cubic In₂HgO₄ (No. 227), temperature: 300, grain: 20, mass of: Hg, mass: 65.0; Boltzmann equation in r²SCAN, with Hg's mass set to 65; wave-like tunneling fraction of the lattice thermal conductivity at 300 K from the Boltzmann transport equation in r2SCAN with the mass of one element altered 6.99 %; 4-phonon to total scattering rate ratio τ_4ph⁻¹/τ_tot⁻¹ for heat-carrying modes with one element's mass rescaled (phonon BTE, r2SCAN, 300 K) 11.2 %; mean free path above which phonons carry half of the heat at 300 K (Boltzmann transport equation, r²SCAN, altered mass for one element) 81.0 nm; κ_L along a at 300 K (BTE, r2SCAN, one element's mass modified) 6.91 W/m-K; b-axis lattice thermal conductivity at 300 K (BTE, r2SCAN) with the atomic mass of one element changed 6.91 W/m-K; r²SCAN Boltzmann transport lattice thermal conductivity κ_lat along c at 300 K with an artificial mass for one element 6.91 W/m-K
monoclinic Tl₂Te₃ (No. 15); HSE06 with spin-orbit coupling; E_inv (HSE06, negative for inverted bands) 0.83 eV; SOC-included electronic gap at the HSE06 level 0.44 eV; topological bandgap E_g,topo (HSE06) 0.00 eV
monoclinic Bi₂Th₃As (No. 12); r²SCAN+rVV10; total magnetic moment per atom 0.00 μ_B/atom
orthorhombic Co₅MoTi₆ (No. 71); DFT (r2SCAN); total magnetic moment per atom 0.25 μ_B/atom
Pb3SiO8 (Immm); DFT (r2SCAN); total magnetic moment per atom 0.00 μ_B/atom
orthorhombic AlZnSbTe (No. 31); hybrid DFT (HSE06); V/N 29.2 Å³/atom
Sr2Ag5Al5 (Pmmm); DFT (r2SCAN); clean-limit London penetration depth (r2SCAN, with any spin-orbit correction) 49 nm; clean-limit coherence length (r2SCAN, with any SOC correction) 2369 nm; λ × mean-squared phonon energy from r2SCAN (SOC correction included, if any) 153 meV²; r2SCAN logarithmically averaged phonon energy ħω_log, with the spin-orbit coupling correction if any 15.8 meV
orthorhombic Sn₃GaSr₄ (No. 25); r²SCAN+rVV10; ρ_calc 4.81 g/cm^3; E_compound − E_competing phases 15 meV atom⁻¹; cohesive energy of the solid 3.41 eV/atom; electronic density of states at the Fermi level N(E_F) 0.27 per eV per atom
tetragonal SnBe₂GeAs₄ (No. 82); AMSET without the carriers' screening of phonons (r²SCAN's bands fitted to HSE06's, with spin-orbit coupling); polar optical phonon (POP) fraction of intrinsic hole scattering at 600 K 88 %; best-to-worst-axis S²σ ratio at 600 K from AMSET, at the hole concentration that maximises the best-axis S²σ 1.0; p-type PF_max (AMSET, best axis, 600 K) 40.7 μW/(cm K²); AMSET-predicted p-type electrical conductivity at a carrier density of 10¹⁹ cm⁻³ and T = 600 K 166 S/cm; hole mobility at p = 10¹⁹ cm⁻³ and 600 K (AMSET) 104 cm²/Vs
orthorhombic MoYN₂ (No. 62); Boltzmann equation in r²SCAN; relative coherence contribution to the lattice thermal conductivity at 300 K (BTE, r2SCAN) 0.94 %; r2SCAN average phonon linewidth-to-frequency ratio at 300 K 0.5 %
orthorhombic AgYBaTe₃ (No. 63); r²SCAN+rVV10; lattice thermal conductivity along the most conductive direction at 300 K (BTE, r2SCAN) 1.98 W/m-K
rhombohedral Pt₂CsTe₃ (No. 166); r²SCAN+rVV10; ρ_calc 7.72 g/cm^3; E_compound − E_competing phases -35 meV atom⁻¹; cohesive energy of the solid 4.10 eV/atom
monoclinic ZrY₂O₅ (No. 15); r²SCAN+rVV10; computed VBM–CBM gap 3.74 eV
tetragonal SnIn₂Te (No. 122); HSE06+D3; V/N 34.6 Å³/atom
TaSbO5 (Cc); r²SCAN+rVV10; total magnetic moment per atom 0.00 μ_B/atom
monoclinic AlEr₅ (No. 12); Meep, on r²SCAN+rVV10; wire-grid PER at 365 nm 25.5 dB; WGP transmission T (λ = 365 nm) 67 %
Ca4Ga3Si (Pmm2); DFT (r2SCAN); E_form -0.56 eV/atom
tetragonal Sn₅AuAs₄ (No. 139), (001) surface plane; DFT (r2SCAN); work function 4.14 eV
orthorhombic YSb₅O₁₄ (No. 62); hybrid DFT (HSE06); computed VBM–CBM gap 1.93 eV
orthorhombic Gd₂SrO₄ (No. 62); DFT (r2SCAN); phonon mean free path at 50% cumulative lattice thermal conductivity at 300 K (BTE, r2SCAN) 17.4 nm; 4-phonon to total scattering rate ratio for heat-carrying modes (phonon BTE, r2SCAN, 300 K) 14.3 %
inverse spinel NiFe2O4 (Imma), gap: HSE06, wavelength: 589, thickness: 50; r²SCAN+U with independent particles and HSE06's gap, at 589 nm; n at 589 nm (for ħω < direct E_g) 2.39; birefringence at 589 nm (if below the direct band gap) 0.095
Be2SnSiP4 (I-4); DFT (r2SCAN); E_form -0.36 eV/atom
zircon-type ZrSiO₄; DFT (r2SCAN); E_form -3.42 eV/atom; vs measured: formation enthalpy = -3.437 eV/atom (tetragonal)
monoclinic CdCu₂SiSeS₃ (No. 8); r²SCAN+rVV10; total magnetic moment per atom 0.00 μ_B/atom
orthorhombic PbHf₃O (No. 63); DFT (r2SCAN); V/N 18.1 Å³/atom
double perovskite MoMnBa₂O₆; Boltzmann equation in r²SCAN+U (remark: without scattering by spins); r2SCAN+U Boltzmann-transport phonon thermal conductivity anisotropy factor (highest/lowest direction) at T = 300 K 1.00; minimum over directions of the lattice thermal conductivity κ_l at 300 K from Boltzmann transport using r2SCAN with a Hubbard U correction 3.64 W/m-K; average lattice thermal conductivity at 300 K from the Boltzmann transport equation with r2SCAN+U 3.64 W/m-K; average lattice thermal conductivity at 300 K for a grain size of 20 nm (r2SCAN+U) 2.25 W/m-K
CsLiZnS2 (I-4m2), temperature: 300, mass of: Cs, mass: 23.0; Boltzmann equation in r²SCAN, with Cs's mass set to 23; average lattice thermal conductivity at 300 K (BTE, r2SCAN) with the atomic mass of one element changed 4.04 W/m-K; r2SCAN Boltzmann-transport lattice thermal conductivity κ_l along the best-conducting direction at 300 K after mass substitution on one element 5.31 W/m-K; lowest directional κ_L at 300 K (r2SCAN, phonon BTE, mass of one element altered) 1.50 W/m-K; κ_lat anisotropy ratio (max/min) at 300 K from the r2SCAN phonon BTE with mass substitution on a single element 3.54; mean phonon thermal conductivity of the isotopically pure crystal at 300 K from the Boltzmann transport equation in r2SCAN, with the mass of one element altered 4.14 W/m-K; mean phonon Γ/ω at 300 K (r2SCAN BTE, atomic mass of one species altered) 1.88 %
hexagonal Sn₂InCo₃ (No. 191); Meep, on r²SCAN+rVV10; dense L/S contrast of the mask 92.0 %; mask-induced best-focus difference between two pitches 9.8 nm
triclinic BaP₈ (No. 2); AMSET without the carriers' screening of phonons (r²SCAN's bands fitted to HSE06's, with spin-orbit coupling); polar optical phonon (POP) fraction of intrinsic hole scattering at 900 K 94 %; best-to-worst-axis S²σ ratio at 900 K from AMSET, at the hole concentration that maximises the best-axis S²σ 5.1; p-type PF_max (AMSET, best axis, 900 K) 15.5 μW/(cm K²); AMSET-predicted p-type electrical conductivity at a carrier density of 10¹⁹ cm⁻³ and T = 900 K 12 S/cm; hole mobility at p = 10¹⁹ cm⁻³ and 900 K (AMSET) 7 cm²/Vs
fcc Cu; r²SCAN+rVV10, with independent particles; k_film(193 nm) 1.65; film refractive index at 193 nm 1.06
orthorhombic Nb₆SrO₁₆ (No. 38); hybrid DFT (HSE06); total magnetic moment per atom 0.00 μ_B/atom
orthorhombic CdPtCa (No. 62), (101) surface plane; DFT (r2SCAN); work function 3.05 eV